compound  symmetry  case  functional  remark  result
Si-Si back-bond oxidation of edge SiF2-Si on an H-saturated Si10 cluster mimicking a (100) silicon face, by peroxyacetic acid and HF in water  -  3 further explicit waters, etchant at 1 mol/L, its parts already together, multistep oxidation  LC-ωPBE-D3(BJ)/SMD//B3LYP-D4  this method missed its lab check; the change with temperature is unreliable  log10 of the per-bond transition state theory rate in s⁻¹ at 80 °C with 1 M preformed etchant complex 0.4
Al  Fm-3m  randomly placed Mo atoms on Al sites, 2.9 per 100 lattice sites  DFT (PBEsol)  -  typical nearest-neighbor distance d(Mo–Mo) 4.35 Å; typical distance d(Mo–Al) to the closest Al atom 2.73 Å; typical nearest-neighbor distance d(Al–Al) 2.80 Å
In vacancy near the interface of pseudomorphic In0.5Ga0.5As on InP(001)  -  2.2 Å into the In0.5Ga0.5As from interface 1, at a site bonded to 4 As, Fermi level at the VBM of In0.5Ga0.5As, against tetragonal In  HSE06 hybrid DFT  one site in one model; a hybrid's energy for a metal is a doubtful reference; not checked against measurements  defect formation energy in charge state -2 4.28 eV
SiH3SiH2SiH2 adsorbed on Si-terminated NbSi2(10-12) precovered with 16.9 Nb per nm²  -  1.53 nm² cell  rev-vdW-DF2  the surface itself rearranges; the layer rearranges into a lower form than its reference; an adsorbed state may be short-lived; the layer is metastable  adsorbate net charge from Bader charge analysis -1.54 e; ΔΦ (after minus before adsorption) 0.19 eV; highest harmonic vibrational frequency of the adsorbate 2117 cm^-1
surface reaction HCOOH_ads → CHOH_ads + O_ads on Ru(0001) with 2.9 × 10¹⁴ cm⁻² of preadsorbed CH2CHCH2  -  1.02 nm² cell  optB88-vdW//rev-vdW-DF2  the same calculation in rev-vdW-DF2 missed its lab check on clean surfaces' barriers; an adsorbed state may be short-lived  ETS − E(separately adsorbed products) 1.03 eV
F on O's site in amorphous Ga-Zn oxide (Ga:Zn = 1:1)  -  at an O site originally bonded to Ga at 1.83 Å, Ga at 1.84 Å, Zn at 1.98 Å, Fermi level at the conduction band minimum, against ½F2 and ½O2  HISS  a learned potential made the glass; not checked against measurements; one site in one model; includes a lasting rearrangement of the glass  formation energy in charge state +1 0.89 eV
monoclinic hafnium(IV) oxide  -  Al(Hf)-La(Hf) pair, charge -2, atom: O with 1 Al at 1.83 Å, 1 Hf at 2.06 Å and 1 La at 2.30 Å, 1.8 Å from the defect  HSE06 ΔSCF on r2SCAN geometries  such values missed their lab check  ΔEB(O 1s) relative to the same site in the perfect lattice -1.06 eV; O 1s core-level binding energy shift relative to the average over O sites in the perfect crystal -1.32 eV
ligand-exchange pathway from TaH3Cl2 + SiH4 to TaH4Cl + SiH3Cl in the gas phase  -  -  ωB97X-D3(BJ)  -  R_Ta–Cl (reacting bond in reactant 1) 2.26 Å; Ta–Cl Mayer bond order in the first reactant (reacting bond) 1.21; Ta partial charge in the first reactant (Hirshfeld scheme) 0.52 e; length of the reacting Si–H bond in the second reactant 1.48 Å; Mayer bond index for the Si-H bond that reacts in the second reactant 0.96; Hirshfeld charge on Si in the second reactant 0.29 e